Calculated properties

formula  space group  case  theory  E_form [eV]
Si4Ge3Sn  P3m1  neutral Si vacancy (next to 1 Ge and 3 Si), 32-atom cell, from the pure elements  LDA  0.92